| Compound | System | Method | Remark | d_min(Ir–Ir) [Å] | Longest Ir-Ir bond distance [Å] | Ir–Cl bond length to the adsorbate [Å] |
|---|---|---|---|---|---|---|
| pristine Ir(111) | surface Ir atom (bonded to 9 Ir, and to Cl of the adsorbate; level with the adsorbate-free surface's top heavy atom; one of 6 alike) beside the adsorbed product of the step MoO2Cl* → MoO2* + Cl* (earlier: MoO2Cl2 dissociates at its bond to Cl), θ = 0.98 nm⁻² | r2SCAN+rVV10 | the product may have lower forms | 2.63 | 2.79 | 2.47 |